clean NiSi(010) (Pnma setting, b the shortest axis), surface Ni atom (bonded to 4 Si, and to I of the adsorbate; 0.1 Å above the adsorbate-free surface's top heavy atom; one of 2 alike) beside intact adsorbed SiI4, areal coverage of 0.89 per square nanometer by r²SCAN ΔSCF on r²SCAN+rVV10 geometries (remark: its lab check passed, but had no case like this; the thin slab distorts; the surface is metastable, as it has a lower form; partly dissociated, with a bond stretched by over 18%; its calibration, in a metal, may not carry over; at best metastable, as a reacted form is lower) -> Ni 2p3/2 core-level binding energy relative to EF (calibrated against one experimental peak) 852.99 eV